First-principles data

CrFe2ZnN [P4/mmm] by GGA-PBEsol → lowest optical phonon at the zone centre (negative if imaginary) 152.7 cm⁻¹
Ti6ZnAs2 [P-62m] by PET-OMat-S (machine-learned potential) → lowest optical phonon at the zone centre (negative if imaginary) 113.1 cm⁻¹